crystal & space group & functional & result \\
\hline
Au$_2$K$_2$Rb$_2$O & Immm, #71 & r2SCAN meta-GGA & main component V$_{zz}$ of the EFG tensor at Au -2.40 ×10²¹ V/m²; EFG asymmetry (Au) 0.60; Au quadrupolar coupling magnitude 31.8 MHz; highest nuclear quadrupole resonance frequency of gold 16.8 MHz \\
La$_6$Ge$_2$C & P2$_1$/c, #14 & r2SCAN meta-GGA & main component V$_{zz}$ of the EFG tensor at Ge -4.34 ×10²¹ V/m²; EFG asymmetry (Ge) 0.61; Ge quadrupolar coupling magnitude 20.6 MHz; highest nuclear quadrupole resonance frequency of germanium 3.32 MHz; main component V$_{zz}$ of the EFG tensor at C -0.42 ×10²¹ V/m²; EFG asymmetry (C) 0.70 \\